crystal	space group	system	theory	result
rhombohedral MnO (manganese(II) oxide)	R-3m, No. 166	Cl_O defect, 1 in 14	r²SCAN	a-axis lattice constant 3.200 Å; cell length c 7.623 Å; average distance from the dopant site to its 6 nearest neighbors 2.489 Å; ΔV/V (per-atom volumes) 4.718 %
orthorhombic Pd2GeSi	Pmn2_1, No. 31	-	GGA-PBE	a-axis lattice constant 3.463 Å; cell parameter along the b axis 5.823 Å; cell length c 6.273 Å
Cd5HgS5Se	P3m1	-	GGA-PBEsol	a-axis lattice constant 4.165 Å; cell length c 20.36 Å
AgInI4	P2/m	-	PBE+D3(BJ)	a-axis lattice constant 6.708 Å; cell parameter along the b axis 4.237 Å; cell length c 7.314 Å